{"compound": "rhombohedral Si2CGe", "space_group": "#160", "system": "+4.5% (0001) biaxial strain", "method": "GFN1-xTB (tight binding)", "density of states within about 0.2 eV of the Fermi level [states/eV per atom]": 0.119, "energy relative to the unstrained cell [meV/atom]": 37.05, "mean in-plane stress, positive in tension [GPa]": 7.101}
{"compound": "WTiO4", "space_group": "Cmmm", "system": "+1% uniaxial strain along [001]", "method": "LAK", "density of states within about 0.2 eV of the Fermi level [states/eV per atom]": 0.599}
{"compound": "monoclinic SnSi3C2Ge2", "space_group": "#8", "system": "-1% (010) biaxial strain", "method": "PBE", "density of states within about 0.2 eV of the Fermi level [states/eV per atom]": 0.265, "energy relative to the unstrained cell [meV/atom]": 1.992, "mean in-plane stress, positive in tension [GPa]": -1.833}
{"compound": "tetragonal NaGdGa6", "space_group": "#123", "method": "r2SCAN+D3(BJ)", "density of states within about 0.2 eV of the Fermi level [states/eV per atom]": 0.394, "spin polarisation near the Fermi level [%]": 0.65, "largest spin moment on one atom [μB]": 6.837}
{"compound": "trigonal WReS2Se2", "space_group": "#156", "method": "r2SCAN", "density of states within about 0.2 eV of the Fermi level [states/eV per atom]": 0.481}
{"compound": "tetragonal Sr2RhO4 (distrontium rhodate)", "space_group": "#139", "system": "at a pressure of 15 GPa", "method": "PBE", "density of states within about 0.2 eV of the Fermi level [states/eV per atom]": 0.566, "largest spin moment on one atom [μB]": 0.001}
{"compound": "hexagonal Cd3Y2Pb3", "space_group": "#187", "method": "r2SCAN", "density of states within about 0.2 eV of the Fermi level [states/eV per atom]": 0.408}
{"compound": "cubic HfMg2", "space_group": "#227", "method": "PBE", "density of states within about 0.2 eV of the Fermi level [states/eV per atom]": 1.588}
{"compound": "trigonal CoNiTe2", "space_group": "#164", "method": "LDA", "density of states within about 0.2 eV of the Fermi level [states/eV per atom]": 0.797, "mean Fermi velocity [10⁵ m/s]": 3.341}
{"compound": "tetragonal KCu2Se2", "space_group": "#139", "method": "SCAN", "density of states within about 0.2 eV of the Fermi level [states/eV per atom]": 0.501}
{"compound": "orthorhombic ZrTa3Si4", "space_group": "#25", "system": "at a pressure of 3 GPa", "method": "RPBE", "remark": "doubtful: the cell's symmetry or starting geometry may have kept it from a lower structure", "density of states within about 0.2 eV of the Fermi level [states/eV per atom]": 0.432}
{"compound": "orthorhombic TiSi (titanium monosilicide)", "space_group": "#65", "system": "+4.5% (010) biaxial strain, out-of-plane dimension fixed", "method": "r2SCAN", "density of states within about 0.2 eV of the Fermi level [states/eV per atom]": 0.523}
{"compound": "TiNbSi4", "space_group": "Amm2", "method": "PBE", "density of states within about 0.2 eV of the Fermi level [states/eV per atom]": 0.428}
{"compound": "cubic Ru2FeBi", "space_group": "#225", "system": "lattice parameters set to Ru2FeSn values", "method": "PBE", "remark": "doubtful", "density of states within about 0.2 eV of the Fermi level [states/eV per atom]": 0.815, "mean Fermi velocity [10⁵ m/s]": 2.281, "spin polarisation near the Fermi level [%]": -56.03}
{"compound": "orthorhombic Pt3Cd3Pb2", "space_group": "#25", "method": "PBE", "remark": "doubtful", "density of states within about 0.2 eV of the Fermi level [states/eV per atom]": 0.384}
{"compound": "cubic BaTaO3", "space_group": "#221", "system": "+2% (111) biaxial strain", "method": "r2SCAN+rVV10", "density of states within about 0.2 eV of the Fermi level [states/eV per atom]": 0.237, "energy relative to the unstrained cell [meV/atom]": 10.04, "mean in-plane stress, positive in tension [GPa]": 6.084}